Computed values

Formula & Symmetry & System & Functional & Result & experiment \\
\hline
LuMnC$_{2}$ & P6$_{3}$/mmc & - & PBEsol & crystallographic density D$_{x}$ 9.78 g/cm3; energy above the lowest-energy combination of other phases 58 meV/atom; electronic density of states at the Fermi level N(E$_{F}$) 0.51 per eV per atom & - \\
AgAsSe$_{3}$ & I4/mmm & - & r2SCAN+rVV10 & crystallographic density D$_{x}$ 5.91 g/cm3; energy above the lowest-energy combination of other phases 140 meV/atom; E$_{coh}$ 2.85 eV/atom; electronic density of states at the Fermi level N(E$_{F}$) 0.25 per eV per atom & - \\
zinc-blende CuCl & F-43m & - & SCAN & crystallographic density D$_{x}$ 4.31 g/cm3 & density = 4.14 g/cm³ (γ, zincblende) \\
SbSe$_{2}$ & C2/m & spin-paired calculation & r2SCAN+rVV10 & crystallographic density D$_{x}$ 5.79 g/cm3; E$_{coh}$ 2.96 eV/atom & - \\
Nb$_{5}$Co$_{3}$ & P4/mmm & - & r2SCAN & crystallographic density D$_{x}$ 8.58 g/cm3; energy above the lowest-energy combination of other phases 41 meV/atom; E$_{coh}$ 5.85 eV/atom; electronic density of states at the Fermi level N(E$_{F}$) 0.60 per eV per atom & - \\
Nb$_{3}$Fe$_{8}$Zn & P3m1 & - & PBEsol & crystallographic density D$_{x}$ 8.97 g/cm3; energy above the lowest-energy combination of other phases -2 meV/atom; electronic density of states at the Fermi level N(E$_{F}$) 0.88 per eV per atom & - \\
FeTa$_{2}$Te$_{6}$ & C2/m & - & r2SCAN+rVV10 & crystallographic density D$_{x}$ 7.79 g/cm3; E$_{coh}$ 4.32 eV/atom; electronic density of states at the Fermi level N(E$_{F}$) 0.129 per eV per atom & - \\
Zn2SnSiN4 & P21/c & - & r2SCAN+rVV10 & crystallographic density D$_{x}$ 5.76 g/cm3; energy above the lowest-energy combination of other phases 59 meV/atom; E$_{coh}$ 4.38 eV/atom & - \\
Li6LaAs3 & R-3m & - & r2SCAN & crystallographic density D$_{x}$ 3.89 g/cm3; energy above the lowest-energy combination of other phases 12 meV/atom; E$_{coh}$ 3.22 eV/atom & - \\
NiGa & P2$_{1}$3 & - & PBEsol & crystallographic density D$_{x}$ 8.78 g/cm3; energy above the lowest-energy combination of other phases -6 meV/atom; electronic density of states at the Fermi level N(E$_{F}$) 0.35 per eV per atom & - \\
MoMnSb$_{2}$ & P2$_{1}$/m & - & r2SCAN+rVV10 & crystallographic density D$_{x}$ 8.17 g/cm3; energy above the lowest-energy combination of other phases 86 meV/atom; E$_{coh}$ 3.81 eV/atom; electronic density of states at the Fermi level N(E$_{F}$) 0.23 per eV per atom & - \\
AgSbTeSe & P3m1 & - & r2SCAN+rVV10 & crystallographic density D$_{x}$ 6.38 g/cm3; E$_{coh}$ 2.91 eV/atom & - \\
Y$_{2}$NiSnSe$_{6}$ & P2$_{1}$/m & - & r2SCAN+rVV10 & crystallographic density D$_{x}$ 5.94 g/cm3; E$_{coh}$ 4.54 eV/atom & - \\
Al$_{5}$BiP$_{4}$ & Amm2 & - & r2SCAN+rVV10 & crystallographic density D$_{x}$ 3.67 g/cm3; energy above the lowest-energy combination of other phases 47 meV/atom; E$_{coh}$ 4.08 eV/atom; electronic density of states at the Fermi level N(E$_{F}$) 0.10 per eV per atom & - \\
HfMoMn4 & F-43m & - & PBEsol & crystallographic density D$_{x}$ 10.75 g/cm3; energy above the lowest-energy combination of other phases 55 meV/atom; electronic density of states at the Fermi level N(E$_{F}$) 1.46 per eV per atom & - \\
SrTi$_{2}$H$_{6}$ & P2$_{1}$/m & - & r2SCAN & crystallographic density D$_{x}$ 3.27 g/cm3; energy above the lowest-energy combination of other phases 50 meV/atom; E$_{coh}$ 3.33 eV/atom; electronic density of states at the Fermi level N(E$_{F}$) 0.22 per eV per atom & - \\